Simulation summary

an isolated pair of neutral Ba and Ta atoms, lowest electronic state found, classical scattering by the repulsive part of the potential, by centre-of-mass energy by scalar-relativistic Hartree-Fock (remark: not checked against measurements) → momentum-transfer cross section at 100 eV 6.01 Å², momentum-transfer cross section at 300 eV 3.84 Å², momentum-transfer cross section at 1000 eV 2.17 Å², momentum-transfer cross section at 3000 eV 1.21 Å²